Computed values

Y8Ru4N3 [P4mm] | r²SCAN+rVV10 | calculated Eg 0.0 eV
CsBeP [Cmcm] | r2SCAN | calculated Eg 1.1 eV
half-Heusler HfIrSb [F-43m] | DD-r²SCANH with spin-orbit coupling | calculated Eg 1.6 eV
Fr2HfCl6 [Fm-3m] | DD-r²SCANH with spin-orbit coupling | calculated Eg 7.5 eV
ordered Hf0.5Ti0.5Se0.5S2.5 [Pm] | r²SCAN+rVV10 | calculated Eg 0.7 eV
SnSe2 [P42/nmc] | HSE06+D3 | calculated Eg 1.1 eV [observed: SnSe2 (phase not stated): band gap 1.0 eV (indirect, bulk)]
PbBiTe3 [R3m] | optB86b-vdW | calculated Eg 0.0 eV
Sr2NbN3 [Cmc21] | HSE06 | calculated Eg 3.4 eV
Na2Ba2UO2S4 [P-1] | HSE06 | calculated Eg 2.5 eV
Na2PbF6 [P-31m] | HSE06 | calculated Eg 5.7 eV
Cd2SiO4 [Fd-3m] | HSE06 | calculated Eg 2.9 eV
TlGa(SO4)2 [P-3] | r2SCAN | calculated Eg 5.3 eV
ordered Rb0.5Na0.5PO3 [P1] | HSE06 | calculated Eg 6.9 eV
YNbCo2Ge4 [Immm] | r2SCAN | calculated Eg 0.0 eV
Sc2MoC2N [P63/mmc] | PBEsol | calculated Eg 0.0 eV
BaTlH [Cmcm] | r2SCAN | calculated Eg 0.0 eV
KPt2Se3 [R-3m] | HSE06 | calculated Eg 1.6 eV
Ba3Sc2WO9 [P-3m1] | HSE06 | calculated Eg 3.8 eV
Nb2Sb3O8(BO3) [P-1] | HSE06 | calculated Eg 3.5 eV
CsLiMnS2 [I-4m2] | HSE06 | calculated Eg 3.5 eV
PbPa2ZrO8 [I-4] | HSE06 | calculated Eg 2.7 eV
Li4Mg2Pt3Ge3 [P3m1] | r2SCAN | calculated Eg 0.0 eV
Na3Al3(BO3)4 [I-43d] | r2SCAN | calculated Eg 5.5 eV
rhombohedral Sb2Se3 [R-3m] | HSE06 | calculated Eg 0.4 eV [observed: Sb2Se3 (Pnma): band gap 1.2 eV (300 K)]